Computed values

compound	symmetry	functional	B_0 [GPa]
Ca8La8Mn7Fe8HfO48	P1	r²SCAN+U	183
As2Se5	P-1	r2SCAN	9